At the DFT-r2SCAN level, Be<sub>4</sub>Pb<sub>2</sub>S<sub>3</sub>Se<sub>3</sub> in #156 shows a crystallographic density D<sub>x</sub> of 5.107 g/cc, a ⟨d<sub>NN</sub>⟩ of 2.281 Å, an a-axis lattice constant of 3.698 Å, a unit-cell parameter c of 21.51 Å and an average nearest-neighbor distance at the 4-coordinate Pb site of 2.864 Å.
According to DFT-r2SCAN, Mo<sub>2</sub>VZr<sub>2</sub> in #166 has a crystallographic density D<sub>x</sub> of 8.070 g/cc, a ⟨d<sub>NN</sub>⟩ of 2.746 Å, an a-axis lattice constant of 4.636 Å, a unit-cell parameter c of 14.10 Å and an average nearest-neighbor distance at the 14-coordinate Zr site of 3.027 Å.
At the DFT-PBEsol level, BaP<sub>2</sub> in #141 shows a crystallographic density D<sub>x</sub> of 4.611 g/cc, a ⟨d<sub>NN</sub>⟩ of 2.602 Å, an a-axis lattice constant of 3.967 Å, a unit-cell parameter c of 18.24 Å and a mean first-shell distance ⟨R⟩ for the P site of 2.250 Å.
According to DFT-r2SCAN, Al<sub>4</sub>Co<sub>6</sub>VMn in #139 (remark: doubtful) has a crystallographic density D<sub>x</sub> of 6.798 g/cc, a ⟨d<sub>NN</sub>⟩ of 2.456 Å, an a-axis lattice constant of 4.002 Å, a unit-cell parameter c of 17.31 Å, an average bond length from Mn to its 8 closest atoms of 2.453 Å and an average bond length from V to its 8 closest atoms of 2.453 Å.
At the DFT-PBEsol level, Fe<sub>2</sub>As<sub>2</sub>O<sub>7</sub> in #12 shows a crystallographic density D<sub>x</sub> of 4.726 g/cc, an a-axis lattice constant of 6.272 Å, a unit-cell parameter c of 5.034 Å, a lattice angle β of the conventional cell of 100.5 deg and an average nearest-neighbor distance at the 6-coordinate Fe site of 2.084 Å.
According to DFT-r2SCAN, Ti<sub>3</sub>C<sub>2</sub>V in #194 has a crystallographic density D<sub>x</sub> of 4.905 g/cc, a ⟨d<sub>NN</sub>⟩ of 2.227 Å, an a-axis lattice constant of 3.002 Å, a unit-cell parameter c of 18.96 Å and an average nearest-neighbor distance at the 6-coordinate V site of 2.877 Å.
At the rVV10 level, ZnKCl<sub>3</sub> in #36 shows a crystallographic density D<sub>x</sub> of 2.411 g/cc, a ⟨d<sub>NN</sub>⟩ of 2.434 Å, an a-axis lattice constant of 3.963 Å, a cell length b of 20.38 Å, a unit-cell parameter c of 7.191 Å and an average nearest-neighbor distance at the 5-coordinate K site of 3.045 Å.
At the r2SCAN+D3(BJ) level, Bi<sub>2</sub>Sb<sub>2</sub>S<sub>2</sub>Te<sub>3</sub>Se in #8 shows a crystallographic density D<sub>x</sub> of 6.582 g/cc, a ⟨d<sub>NN</sub>⟩ of 2.808 Å, an a-axis lattice constant of 20.02 Å, a cell length b of 4.182 Å, a unit-cell parameter c of 7.212 Å and a lattice angle β of the conventional cell of 97.07 deg.
According to DFT-r2SCAN, AlZn<sub>2</sub>Pt in #59 has a crystallographic density D<sub>x</sub> of 10.31 g/cc, a ⟨d<sub>NN</sub>⟩ of 2.621 Å, an a-axis lattice constant of 4.437 Å, a cell length b of 5.349 Å, a unit-cell parameter c of 4.791 Å and an average nearest-neighbor distance at the 10-coordinate Pt site of 2.700 Å.
At the DFT-r2SCAN level, Al<sub>5</sub>PSb<sub>4</sub> in #160 shows a crystallographic density D<sub>x</sub> of 3.933 g/cc, a ⟨d<sub>NN</sub>⟩ of 2.578 Å, an a-axis lattice constant of 4.270 Å, a unit-cell parameter c of 52.38 Å and an average nearest-neighbor distance at the 4-coordinate Al site of 2.618 Å.
At the DFT-r2SCAN level, Ga<sub>3</sub>InSb<sub>4</sub> in #160 shows a crystallographic density D<sub>x</sub> of 5.535 g/cc, a ⟨d<sub>NN</sub>⟩ of 2.674 Å, an a-axis lattice constant of 4.411 Å, a unit-cell parameter c of 43.32 Å and an average nearest-neighbor distance at the 4-coordinate Sb site of 2.704 Å.
According to DFT-r2SCAN, Ge<sub>2</sub>BiInTe<sub>5</sub> in #8 has a crystallographic density D<sub>x</sub> of 6.175 g/cc, a ⟨d<sub>NN</sub>⟩ of 2.791 Å, an a-axis lattice constant of 13.47 Å, a cell length b of 6.111 Å, a unit-cell parameter c of 9.880 Å and a lattice angle β of the conventional cell of 132.9 deg.
At the DFT-PBEsol level, Co6ZnGaPb4 in P6/mmm shows a crystallographic density D<sub>x</sub> of 10.85 g/cc, a ⟨d<sub>NN</sub>⟩ of 2.601 Å, an a-axis lattice constant of 5.156 Å, a unit-cell parameter c of 8.761 Å and an average nearest-neighbor distance at the 6-coordinate Pb site of 2.648 Å.
At the DFT-r2SCAN level, AgZn in #164 shows a crystallographic density D<sub>x</sub> of 9.127 g/cc, a ⟨d<sub>NN</sub>⟩ of 2.698 Å, an a-axis lattice constant of 2.864 Å, a unit-cell parameter c of 8.873 Å and an average nearest-neighbor distance at the 12-coordinate Zn site of 2.781 Å.
According to DFT-PBEsol, GaNi<sub>2</sub>Mg in #123 has a crystallographic density D<sub>x</sub> of 7.018 g/cc, a ⟨d<sub>NN</sub>⟩ of 2.548 Å, an a-axis lattice constant of 3.915 Å, a unit-cell parameter c of 3.264 Å and an average nearest-neighbor distance at the 12-coordinate Ni site of 2.622 Å.
According to DFT-r2SCAN, Ga3AlAsSb3 in Cm has a crystallographic density D<sub>x</sub> of 5.129 g/cc, a ⟨d<sub>NN</sub>⟩ of 2.559 Å, an a-axis lattice constant of 14.13 Å, a cell length b of 4.265 Å, a unit-cell parameter c of 7.382 Å and a lattice angle β of the conventional cell of 100.0 deg.
At the r2SCAN+rVV10 level, SnWSSe<sub>3</sub> in #31 shows a crystallographic density D<sub>x</sub> of 6.830 g/cc, a ⟨d<sub>NN</sub>⟩ of 2.534 Å, an a-axis lattice constant of 3.417 Å, a cell length b of 6.554 Å, a unit-cell parameter c of 12.41 Å and an average nearest-neighbor distance at the 6-coordinate Sn site of 2.783 Å.
According to DFT-r2SCAN, CdAg<sub>2</sub>GeTeSe<sub>3</sub> in #8 has a crystallographic density D<sub>x</sub> of 5.720 g/cc, a ⟨d<sub>NN</sub>⟩ of 2.514 Å, an a-axis lattice constant of 8.575 Å, a cell length b of 8.418 Å, a unit-cell parameter c of 7.448 Å and a lattice angle β of the conventional cell of 124.3 deg.
According to DFT-r2SCAN, Pd<sub>5</sub>Pt<sub>3</sub> in #166 has a crystallographic density D<sub>x</sub> of 15.44 g/cc, a ⟨d<sub>NN</sub>⟩ of 2.766 Å, an a-axis lattice constant of 5.532 Å, a unit-cell parameter c of 13.60 Å and an average nearest-neighbor distance at the 12-coordinate Pd site of 2.770 Å.
According to r2SCAN+rVV10, Pb<sub>3</sub>ZnO<sub>4</sub> in #25 has a crystallographic density D<sub>x</sub> of 8.342 g/cc, a ⟨d<sub>NN</sub>⟩ of 2.150 Å, an a-axis lattice constant of 3.903 Å, a cell length b of 8.072 Å and an average nearest-neighbor distance at the 4-coordinate Pb site of 2.321 Å.
According to DFT-r2SCAN, ScBa<sub>2</sub>O<sub>3</sub>Cl in #129 has a crystallographic density D<sub>x</sub> of 5.095 g/cc, a ⟨d<sub>NN</sub>⟩ of 2.380 Å, an a-axis lattice constant of 4.201 Å, a unit-cell parameter c of 14.89 Å and a mean first-shell distance ⟨R⟩ for the Ba site of 2.699 Å.
According to DFT-HSE06, GaLaOTe<sub>2</sub> in #29 has a crystallographic density D<sub>x</sub> of 6.282 g/cc, a ⟨d<sub>NN</sub>⟩ of 2.515 Å, an a-axis lattice constant of 6.129 Å, a cell length b of 13.46 Å, a unit-cell parameter c of 6.150 Å and a mean first-shell distance ⟨R⟩ for the Te site of 2.625 Å.
According to DFT-PBEsol, AlRu<sub>2</sub> in #164 (remark: not the ground state) has a crystallographic density D<sub>x</sub> of 9.390 g/cc, a ⟨d<sub>NN</sub>⟩ of 2.592 Å, an a-axis lattice constant of 4.245 Å, a unit-cell parameter c of 5.193 Å and an average nearest-neighbor distance at the 14-coordinate Ru site of 2.771 Å.
According to DFT-r2SCAN, InHf<sub>2</sub>N in #166 has a crystallographic density D<sub>x</sub> of 12.03 g/cc, a ⟨d<sub>NN</sub>⟩ of 2.456 Å, an a-axis lattice constant of 3.226 Å, a unit-cell parameter c of 22.32 Å and an average nearest-neighbor distance at the 3-coordinate Hf site of 2.245 Å.